DFT results

* Ba4GeO3 (space group No. 11), (101) surface: r2SCAN (remark: on (101), nearest to O) barrier to splitting adsorbed NH3 in r2SCAN 0.20 eV, transition-state energy for splitting NH3 in r2SCAN -0.36 eV, energy of NH3's fragments side by side in r2SCAN -0.59 eV
* Pd6B (space group C2): r2SCAN volume 14.0 Å³ per atom
* Zn12TiS13 (space group R3): HSE06 volume 20.2 Å³ per atom
* Be2Ta3N4 (space group No. 194): r2SCAN shear modulus 144 GPa, Young's modulus 373 GPa
* Ag2In2SiS6 (space group No. 9): r2SCAN+rVV10 net moment 0.00 μB per atom
* HfZr2O6 (space group No. 14): HSE06 theoretical band gap 5.39 eV
* kesterite Cu2BeSnS4: HSE06 theoretical band gap 1.74 eV
* Nb5Si4 (space group No. 62): r2SCAN density 6.74 g/cm³, energy above competing phases 39 meV/atom, cohesive energy 6.28 eV/atom, states at Fermi level 0.54 per eV per atom